Simulation summary

At the r2SCAN level, Mo at infinite dilution in titanium(III) nitride shows a Ti-site substitutional solution enthalpy of Mo of 0.36 eV, a solution energy of Mo on the Ti site at saturation of 0.42 eV, a ΔV per Mo-for-Ti substitution of 1.1 Å3 and an Eb(Mo_Ti–vacancy) of 0.13 eV.